Computed values

According to MACE-MPA-0+D3(BJ) (machine-learned potential), NaLi2Rh3Se6 (R-3) (remark: without LO-TO splitting) has a highest optical phonon frequency at Γ of 263 cm^-1.

At the DFT (r2SCAN) level, Ag₂Ba (#191) (remark: without LO-TO splitting) shows a highest optical phonon frequency at Γ of 127 cm^-1.

At the EAM (force field) level, Fe5PtNi6 (Cmmm) (remark: without LO-TO splitting) shows a highest optical phonon frequency at Γ of 301 cm^-1.

According to MACE-MPA-0 (machine-learned potential), La3SiN (Cmcm) (remark: doubtful: it relaxed to a cell whose proportions differ from the given one's by over 8%; without LO-TO splitting) has a highest optical phonon frequency at Γ of 274 cm^-1.